Simulation summary

HSE06@PBE predicts that β-Ge3N4 (0001) (4.7 Å thick) has an electron affinity of 5.59 eV.

r2SCAN predicts that a free-standing 2D crystal of BN (space group P-6m2) (2 monolayers) (remark: doubtful) has an electron affinity of 0.98 eV. Measurements on BN (cubic, F-43m) find an electron affinity of -0.3 eV.

PBE predicts that Pb6S5Se (100) (space group C2/m) (19.2 Å thick) has an electron affinity of 4.01 eV.

HSE06@PBE gives ordered Ge0.5Si0.5O2 (110) (space group C222_1) (15.2 Å thick) an electron affinity of 3.62 eV.

LDA gives ordered MgSn0.5Si0.5N2 (100) (space group I-4) (4.7 Å thick) an electron affinity of 3.99 eV.

LDA gives the (110) surface of RbNaF2 (space group P4/mmm) (13.2 Å film) an electron affinity of 1.35 eV.

HSE06@PBE predicts that the (100) surface of Ga3P2As (space group Imm2) (5.8 Å film) has an electron affinity of 4.73 eV.

PBE predicts that the (110) surface of chalcopyrite CuAlSe2 (space group I-42d) (3.9 Å film) has an electron affinity of 2.99 eV.

PBE gives monoclinic HfO2 (010) (7.8 Å thick) (remark: doubtful: the cell's symmetry or starting geometry may have kept it from a lower structure) an electron affinity of 2.00 eV. As measured, HfO2 (phase not stated) has an electron affinity of 2.5 eV.

PBE gives Cd3SSeTe (010) (space group Imm2) (4.4 Å thick) an electron affinity of 3.77 eV.

optB88-vdW predicts that GeSc2Se2Te2 (100) (space group Imm2) (8.5 Å thick) has an electron affinity of 4.30 eV.

HSE06@PBE gives the (110) surface of CaMgGe (space group F-43m) (19.2 Å film) an electron affinity of 2.76 eV.